First-principles data

Calculations on aqueous [Co(C2H3O2)2(H2O)4]⁺ (octahedral, singlet, ligand bound by 2 carboxyl O; ligand, in any protonation state: acetate) with B3LYP-D4/C-PCM with no outer waters yield a shortest Co–ligand bond distance among the carboxyl O donors of 1.886 Å, a max r(Co–O) for bound carboxyl O of 1.897 Å, a shortest Co–O(water) distance of 1.905 Å and a maximum Co–O distance to coordinated water of 1.957 Å.